First-principles data

When C$_{4}$H$_{4}$Cl$_{2}$ (space group P-1, no. 2) is calculated with vdW-DF-cx, the CBM effective mass is 1.49 m_0.
We ran PBEsol+D3(BJ) on SnTe2 (space group Fd-3m) and found that its theoretical bandgap energy is 0.00 eV.
When ordered Hf$_{0.25}$Zr$_{0.25}$Ti$_{0.5}$SSe (space group C2/m, no. 12) (at 2 GPa) is calculated with r2SCAN+SOC, the theoretical bandgap energy is 0.00 eV.
We ran PET-MAD-S 1.6 (machine-learned potential) on ordered Fr$_{2}$PdSb$_{0.25}$P$_{0.75}$ (space group Imm2, no. 44) (remark: without LO-TO splitting) and found that its maximum zone-center phonon frequency (no LO-TO splitting) is 351 cm-1.
When WRe$_{2}$S$_{2}$Se$_{4}$ (space group Cm, no. 8) is calculated with rev-vdW-DF2, the theoretical bandgap energy is 0.00 eV.
When Na$_{2}$LuScTe$_{4}$ (space group P2/m, no. 10) is calculated with B1WC, the theoretical direct band gap is 1.624 eV.
We ran DFT (LDA) on Fe$_{4}$PdAl$_{5}$ (space group P4/mmm, no. 123) and found that its total magnetic moment per atom is 0.19 Bohr magnetons per atom.
When GaNbCN (space group P-6m2) is calculated with PET-MAD-S 1.6 (machine-learned potential), the volume is 10.5 A^3/atom.
When Mn$_{5}$FePt$_{2}$Ni$_{8}$ (space group P-1, no. 2) (-1% biaxial strain in the (001) plane) is calculated with HSEsol, the total magnetic moment per atom is 1.83 Bohr magnetons per atom.
We ran DFT-r2SCAN on ScAgS$_{2}$O$_{8}$ (space group C2/m, no. 12) and found that its ΔH$_{f}$ is -1.91 eV atom⁻¹.
We ran DFT-PBEsol on Cs$_{4}$BiPO$_{5}$ (space group Cm, no. 8) and found that its volume is 25.3 A^3/atom.
We ran vdW-DF-cx on Ta₂ReS₂Se₄ (space group P3m1, No. 156) and found that its ΔH$_{f}$ is -0.73 eV atom⁻¹.
We ran DFT-PBEsol on magnesium nitride (space group R-3c, no. 167) and found that its ΔH$_{f}$ is -0.77 eV atom⁻¹. As measured, Mg3N2 (cubic, Ia-3) has a formation enthalpy of -461 kJ/mol.
When MgAl$_{10}$O$_{16}$ (space group R3m, no. 160) (+0.8% uniaxial strain along [1-100]) is calculated with DFT-PBEsol, the energy difference ΔE with respect to the unstrained lattice is 0.513 meV per atom and the stress along the uniaxial loading direction (positive for tension) is 2.417 GPa.
We ran rSCAN on BaLuCuFeO$_{5}$ (space group P4mm, no. 99) (remark: not the ground state; doubtful: it includes the strain energy of another functional's geometry) and found that its ΔH$_{f}$ is -2.42 eV atom⁻¹.
When CaInAlSe$_{4}$ (space group I-4, no. 82) (-2% biaxial strain in the (100) plane) is calculated with DFT-HSE06, the CBM effective mass is 0.29 m_0.
When Cd$_{3}$Lu$_{4}$Ga (space group P4/mmm, no. 123) is calculated with WC (remark: doubtful: it includes the strain energy of another functional's geometry), the ΔH$_{f}$ is -0.37 eV atom⁻¹.
When C$_{10}$H$_{10}$O$_{4}$Te$_{2}$ (space group P-1, no. 2) (at 1.5 GPa) is calculated with rVV10 (remark: doubtful: the cell isn't fully relaxed), the volume is 10.4 A^3/atom.
When cubic Lu$_{4}$AsP$_{3}$ (space group No. 221) is calculated with DFT-PBEsol, the volume is 20.7 A^3/atom.
When La₂CoNiC (space group P4/mmm, No. 123) is calculated with DFT-PBEsol, the bulk modulus K is 101 GPa.
When Zr$_{6}$AlGaP (space group P-6, no. 174) is calculated with DFT-HSE06, the volume is 20.1 A^3/atom.
When Ni$_{2}$AgCu$_{5}$ (space group Pmm2, no. 25) is calculated with DFT (LDA), the density of states N(E) averaged over approximately E$_{F}$ ± 0.2 eV is 0.499 states/eV per atom.
We ran DFT-r2SCAN on Y$_{6}$In$_{3}$O$_{2}$ (space group I4/mmm, no. 139) and found that its lattice parameter a is 4.686 angstrom, its c is 24.66 angstrom, its D$_{calc}$ is 5.580 g/cm^3, its average nearest-neighbour interatomic distance is 2.578 angstrom, its distance from indium to the closest atom in its first coordination shell is 3.141 angstrom and its longest In–X distance (X = first-shell neighbor) is 3.794 angstrom.
When Mg2Ag3Cd3 (space group P-6m2) is calculated with PET-OMAD-S (machine-learned potential), the G$_{Hill}$ is 35.62 GPa, the modulus of elasticity (Hill average) is 91.92 GPa, the C$_{11}$ is 112.8 GPa, the C$_{12}$ is 52.53 GPa, the C$_{13}$ is 47.07 GPa and the C$_{33}$ is 140.7 GPa.
When Rh6ZnPt (space group Cmmm) is calculated with PBEsol+DMFT, the theoretical bandgap energy is 0.00 eV.
We ran r2SCAN+D4 on C$_{11}$H$_{17}$NSe$_{3}$ (space group P1, no. 1) (remark: doubtful: the cell isn't fully relaxed) and found that its hole effective mass (harmonic mean over directions) is 5.879 m_0.
We ran DFT-r2SCAN on LaAu$_{2}$Li$_{2}$ (space group I4/mmm, no. 139) and found that its C$_{33}$ is 71.50 GPa, its C$_{44}$ is 20.25 GPa, its Poisson's ratio (Hill) is 0.333, its longitudinal sound velocity v$_{l}$ (polycrystalline) is 3.019 km/s, its polycrystalline shear wave velocity is 1.511 km/s and its θ$_{D}$ from elastic constants is 182.4 K.
We ran DFT-PBEsol on MgErNi$_{4}$ (space group F-43m, no. 216) and found that its ΔH$_{f}$ is -0.36 eV atom⁻¹.
We ran DFT-r2SCAN on GaAl$_{3}$BN$_{5}$ (space group Cm, no. 8) and found that its volume is 9.6 A^3/atom.
When Ca$_{3}$Al$_{3}$Sn$_{2}$NbO$_{14}$ (space group P321, no. 150) is calculated with WC, the hole effective mass (harmonic mean over directions) is 2.702 m_0.
When lanthanum titanium trioxide (space group Imma, no. 74) is calculated with optB86b-vdW, the theoretical bandgap energy is 0.00 eV. When LaTiO3 (orthorhombic perovskite, Pnma) is measured, the band gap is 0.2 eV (Mott gap).
We ran rev-vdW-DF2 on Sn2Hg2SeTe3 (space group P3m1) and found that its lattice parameter a is 4.441 angstrom, its c is 17.53 angstrom, its D$_{calc}$ is 6.101 g/cm^3 and its average nearest-neighbour interatomic distance is 2.847 angstrom.